Simulation summary

beta-Si3N4 (P63/m), C on N's site next to a vacancy of N, on the N site with 3 Si neighbours at a mean 1.74 Å and the N site with 3 Si neighbours at a mean 1.74 Å, net spin 1 μB at charge -1 and 0 μB at charge -2, in a metastable form at charge -1 by HSE06 + one-dimensional multiphonon theory (remark: the pair isn't bound at some charges; depends on where the coupling is taken; such values missed their lab check badly, and real capture can be far faster) => electron-capture cross section of the -1 charge state at 300 K, direct multiphonon process 1.5e-21 cm², electron-capture cross section of the -1 charge state at 150 K, direct multiphonon process 9.8e-23 cm², electron-capture cross section of the -1 charge state at 450 K, direct multiphonon process 9.9e-21 cm², C$_n$ (300 K, direct multiphonon capture, defect charge q = -1 before capture) 2.1e-14 cm³/s, E$_a$ of the electron capture cross section around 300 K, defect initially in charge state -1 0.11 eV
4H-SiC, complex of a Si-on-C antisite defect and a C vacancy, both defects at cubic (k) sites of the C sublattice, net magnetic moment 0 μB when the charge is +2 and 1 μB when it is +1 by HSE06 + one-dimensional multiphonon theory (remark: such values missed their lab check badly, and real capture can be far faster) => hole capture cross section by direct multiphonon emission at 300 K for the defect in charge state +1 4e-19 cm², hole capture cross section by direct multiphonon emission at 150 K for the defect in charge state +1 3.2e-20 cm², hole capture cross section by direct multiphonon emission at 450 K for the defect in charge state +1 1.8e-18 cm², hole capture coefficient C$_p$ at 300 K by direct multiphonon capture, initial charge state +1 3.6e-12 cm³/s, local Arrhenius activation energy of the cross-section for capturing a hole at charge +1, near 300 K 0.10 eV
m-HfO$_2$, complex of In substituting for Hf and Lu substituting for Hf, spin magnetic moments of 1 and 0 μB in charge states -1 and -2, respectively, metastable in charge state -1 by HSE06 + one-dimensional multiphonon theory (remark: one charge is never the lowest (negative U); the pair isn't bound at some charges; the host also self-traps holes; from an extrapolated curve; near or past the s-wave limit, so it only shows fast capture; such values missed their lab check badly, and real capture can be far faster) => hole capture cross section by direct multiphonon emission at 300 K for the defect in charge state -2 3e-12 cm², hole capture cross section by direct multiphonon emission at 150 K for the defect in charge state -2 6.1e-12 cm², hole capture cross section by direct multiphonon emission at 450 K for the defect in charge state -2 2e-12 cm², hole capture coefficient C$_p$ at 300 K by direct multiphonon capture, initial charge state -2 2e-05 cm³/s, local Arrhenius activation energy of the cross-section for capturing a hole at charge -2, near 300 K -0.03 eV